triclinic GeAs₂O₇ [P-1] / r2SCAN+rVV10 / formation energy -1.45 eV per atom
tetragonal Ti₃Au₂ZnAl₆ [P4/mmm] / r2SCAN+rVV10 / formation energy -0.49 eV per atom
LuNiIn2 [Cmcm] / DFT-r2SCAN / formation energy -0.48 eV per atom
SrHfN2 [P4/nmm] / DFT-r2SCAN / formation energy -1.62 eV per atom
tetragonal RbLiSe [P4/nmm] / r2SCAN+rVV10 / formation energy -1.39 eV per atom
MgMoN2 [R3m] / DFT-r2SCAN / formation energy -1.05 eV per atom
MoSn2 [P6222] / DFT-r2SCAN / formation energy 0.06 eV per atom
rhombohedral MgHg₂O₂ [R-3m] / DFT-r2SCAN / formation energy -1.30 eV per atom